Compound; Theory; Remark; log10 of the forward rate constant in s⁻¹ at 200 °C, per site at unit coverages; log10 of the forward rate constant in s⁻¹ at 300 °C, per site at unit coverages; log10 of the forward rate constant in s⁻¹ at 400 °C, per site at unit coverages; Common logarithm of the rate constant of the back reaction in s⁻¹ per site, at 300 °C and unit coverages
elementary step Mo(CH3)F5* + H* → MoF5* + CH4* on Mo(111); harmonic transition-state theory on rev-vdW-DF2; "this method missed its lab check on barriers; a much lower path may exist; further bonds break past the saddle"; 0.2; 2.4; 3.9; -4.6